O1 Zn1, N atom occupying an O lattice site, 1 × 10²⁰ cm⁻³ neutral defects, each with 1 unpaired spin; PBEsol (partly with r2SCAN force constants) + T-matrix and Boltzmann transport (remark: the same calculation in r2SCAN missed its lab check; leaves out scattering by the defect's spin or reorientation; the change in the bonds probably reaches beyond the atoms calculated; sensitive to a small gap between the defect's levels); mean phonon-defect scattering rate (1.5 THz): 1.2 ns⁻¹; mean phonon-defect scattering rate (2 THz): 3.9 ns⁻¹; mean phonon-defect scattering rate (3 THz): 19 ns⁻¹; mean phonon-defect scattering rate (4 THz): 16 ns⁻¹